{"compound": "NiBa3Sb2O9", "space_group": "P63/mmc, No. 194", "method": "r²SCAN+U and HSE06", "clamped-ion dielectric permittivity ε(∞)": 3.83, "ε_0 − ε_∞": 13.3, "refractive index n": 1.96, "birefringence magnitude": 0.032, "sub-bandgap reflectance": 0.105, "electronic polarizability [Å³ per formula unit]": 24.8}
{"compound": "CuBaO2", "space_group": "Cmcm, No. 63", "method": "PBEsol+U", "clamped-ion dielectric permittivity ε(∞)": 7.27, "ε_0 − ε_∞": 9.12, "refractive index n": 2.70, "birefringence magnitude": 1.524, "sub-bandgap reflectance": 0.211, "electronic polarizability [Å³ per formula unit]": 10.4}
{"compound": "Ta2Ca2O7", "space_group": "C2/m, No. 12", "method": "r2SCAN meta-GGA", "clamped-ion dielectric permittivity ε(∞)": 3.20, "ε_0 − ε_∞": 6.11, "refractive index n": 1.79, "birefringence magnitude": 0.087, "sub-bandgap reflectance": 0.080, "electronic polarizability [Å³ per formula unit]": 17.8}
{"compound": "CuKSe", "space_group": "P63/mmc, No. 194", "method": "HSE06 hybrid DFT", "clamped-ion dielectric permittivity ε(∞)": 5.25, "refractive index n": 2.29, "birefringence magnitude": 0.570, "sub-bandgap reflectance": 0.154, "electronic polarizability [Å³ per formula unit]": 10.1}
{"compound": "Y2BaO4", "space_group": "Pnma, No. 62", "method": "r2SCAN meta-GGA", "clamped-ion dielectric permittivity ε(∞)": 4.01, "ε_0 − ε_∞": 13.9, "refractive index n": 2.00, "birefringence magnitude": 0.029, "sub-bandgap reflectance": 0.111, "electronic polarizability [Å³ per formula unit]": 13.0}
{"compound": "WO3", "space_group": "R-3c, No. 167", "method": "HSE06 hybrid DFT", "clamped-ion dielectric permittivity ε(∞)": 6.84, "refractive index n": 2.62, "birefringence magnitude": 0.046, "sub-bandgap reflectance": 0.200, "electronic polarizability [Å³ per formula unit]": 8.24, "experimental value": "WO3 (P21/c): electronic permittivity 5 (300 K), refractive index 2.5 (single crystal, 298 K, mean of principal indices, modified Chaulnes method), size of the birefringence 0.42 (single crystal, 298 K, maximum birefringence, modified Chaulnes method)"}
{"compound": "half-Heusler IrTaGe", "method": "HSE06 hybrid DFT", "clamped-ion dielectric permittivity ε(∞)": 15.2, "refractive index n": 3.90, "birefringence magnitude": 0.000, "sub-bandgap reflectance": 0.351, "electronic polarizability [Å³ per formula unit]": 10.6}
{"compound": "MnNiTeO6", "space_group": "P42nm, No. 102", "method": "HSE06 hybrid DFT", "clamped-ion dielectric permittivity ε(∞)": 6.10, "refractive index n": 2.47, "birefringence magnitude": 0.163, "sub-bandgap reflectance": 0.179, "electronic polarizability [Å³ per formula unit]": 13.9}
{"compound": "SrLa4Si3O13", "space_group": "P63", "method": "r2SCAN meta-GGA", "clamped-ion dielectric permittivity ε(∞)": 3.51, "ε_0 − ε_∞": 11.9, "refractive index n": 1.87, "birefringence magnitude": 0.020, "sub-bandgap reflectance": 0.092, "electronic polarizability [Å³ per formula unit]": 32.1, "experimental value": "SrLa4Si3O13 (P63/m): refractive index 1.764 (single crystal, along c, Nd-doped laser crystal)"}
{"compound": "Nb3Cl8", "space_group": "P-3m1, No. 164", "method": "HSE06 hybrid DFT", "clamped-ion dielectric permittivity ε(∞)": 5.82, "refractive index n": 2.41, "birefringence magnitude": 0.769, "sub-bandgap reflectance": 0.171, "electronic polarizability [Å³ per formula unit]": 35.5}
{"compound": "ν-NdBO3", "method": "r2SCAN meta-GGA", "clamped-ion dielectric permittivity ε(∞)": 3.45, "ε_0 − ε_∞": 8.44, "refractive index n": 1.86, "birefringence magnitude": 0.130, "sub-bandgap reflectance": 0.090, "electronic polarizability [Å³ per formula unit]": 6.56, "experimental value": "NdBO3 (Pnma): refractive index 1.903 (at 589 nm, greatest principal value)"}
{"compound": "MoCl3", "space_group": "P-31c, No. 163", "method": "HSE06 hybrid DFT", "clamped-ion dielectric permittivity ε(∞)": 3.75, "refractive index n": 1.94, "birefringence magnitude": 0.244, "sub-bandgap reflectance": 0.102, "electronic polarizability [Å³ per formula unit]": 11.1}